Simulation summary

rev-vdW-DF2 predicts that the reaction Ru(tmm)(CO)3* → Ru(tmm)(CO)2* + CO* on Ru(10-15) precovered with 8.9 O per nm² (1.69 nm² cell, tmm: trimethylenemethane) (remark: this method missed its lab check on clean surfaces' barriers; the layer has a lower arrangement that the search missed; the barrier may be far too high, as the path may not begin at the reactant's lowest pose; the layer rearranges into a higher form than its reference, and a lower one may exist; the search may have missed a lower arrangement of the layer) has an apparent activation barrier, referenced to the gas-phase reactant of -2.42 eV.
rev-vdW-DF2 predicts that BH3* → BH2* + H* on Mo(110) precovered with 2.7 N(CH3)2/nm² (slab area 1.12 × 10⁻¹⁴ cm² per cell) (remark: this method missed its lab check on clean surfaces' barriers; any barrier to entering the layer is left out) has an apparent activation barrier, referenced to the gas-phase reactant of -2.73 eV.
optB88-vdW//rev-vdW-DF2 gives the reaction Rh(MeCp)(chd)* → Rh(cyclo[C(CH2)CHCHCHCH])(chd)* + H* on Rh(111) precovered with 10.2 H per nm² (1.57 nm² cell, chd: 1,3-cyclohexadiene) (remark: the same calculation in rev-vdW-DF2 missed its lab check on clean surfaces' barriers; any barrier to entering the layer is left out) an apparent activation barrier, referenced to the gas-phase reactant of -0.73 eV.
RPBE//rev-vdW-DF2 gives SiHCl3* → SiHCl2* + Cl* on I-precovered, Si-terminated Mo3Si(110) (5.9 I/nm²) (slab area 1.35 × 10⁻¹⁴ cm² per cell) (remark: the layer rearranges into a higher form than its reference, and a lower one may exist; only an estimate, as no saddle converged) an apparent activation barrier, referenced to the gas-phase reactant of 3.45 eV.
RPBE//rev-vdW-DF2 predicts that the reaction SiH3N(CH3)2* → SiH2N(CH3)2* + H* on Si-terminated tetragonal MoSi2(112) precovered with 8.1 CO per nm² (slab area 1.24 × 10⁻¹⁴ cm² per cell) (remark: the layer has a lower arrangement that the search missed; the surface itself rearranges; counts from the reactant's rearranged layer; the top may be too high, as its layer is in a higher form than the reactant's; may include a further rebuilding of the surface; only an estimate, as no saddle converged) has an apparent activation barrier, referenced to the gas-phase reactant of 1.27 eV.
optB88-vdW//rev-vdW-DF2 gives HCN* → CH* + N* on Cl-precovered, Si-terminated NbSi2(10-12) (3.9 Cl/nm²) (slab area 1.53 × 10⁻¹⁴ cm² per cell) (remark: the same calculation in rev-vdW-DF2 missed its lab check on clean surfaces' barriers; the barrier may be far too high, as the path may not begin at the reactant's lowest pose; any barrier to entering the layer is left out) an apparent activation barrier, referenced to the gas-phase reactant of -0.94 eV.
r2SCAN+rVV10//rev-vdW-DF2 predicts that the reaction CH3CH2I* → C2H5* + I* on Ir(111) precovered with 1.9 hfac per nm² (1.61 nm² cell, hfac: hexafluoroacetylacetonate) (remark: the same calculation in rev-vdW-DF2 missed its lab check on clean surfaces' barriers; any barrier to entering the layer is left out; further bonds break past the saddle) has an apparent activation barrier, referenced to the gas-phase reactant of -1.22 eV.
rev-vdW-DF2 gives surface Al(C2H5)3 splitting into Al(C2H5)2 and C2H5, all adsorbed, on Al/Co-terminated CoAl(110) precovered with 4.4 Cl per nm² (slab area 0.91 × 10⁻¹⁴ cm² per cell) (remark: this method missed its lab check on clean surfaces' barriers; the saddle has no imaginary mode on a rigid slab; the layer rearranges into a higher form than its reference, and a lower one may exist) an apparent activation barrier, referenced to the gas-phase reactant of -0.77 eV.